Computed values

According to DFT (PBEsol), (0001) cleavage with Cr replacing Co atoms at the fracture plane in Co in P6_3/mmc (Cr coverage 4.78 atoms nm⁻² or 1 per 4 primitive 1×1 cells, no net cell charge, cleavage through a 1.98 Å interlayer gap) (remark: not checked against measurements) has a change in the work of rigid separation from the pure host value, per chromium atom of 0.22 eV, a σ_max of the rigid traction–separation curve of 36.5 GPa and a change in peak cohesive stress (σ_max − σ_max,pure)/σ_max,pure of 0.7 %.